Formula & System & Functional & Remark & Base-10 logarithm of the uptake rate on Ru(0001) relative to SiOCH at 150 °C \\
\hline
bare Ru(0001) versus methylated amorphous SiO2 (a model of SiOCH), with 2.8 Si-CH3 and 1.4 OH per nm² & initial uptake of tricarbonyl(2,3-dimethylbutadiene)ruthenium after the inhibitor 3-hexyne (100 Pa; a layer with a one-molecule gap in each cell wherever it stays), precursor at 10 Pa & transition-state theory on optB88-vdW//r2SCAN+rVV10 (no better than guessing on published processes) & r2SCAN+rVV10 missed its lab check on sticking probabilities; first steps on ideal surfaces, not a film's selectivity; one patch of a glass that a learned potential made; the slab may have a lower form; this approach missed its lab check on selectivity; uptake on Ru(0001) is rough; uptake on SiOCH may be too low & -6.6 \\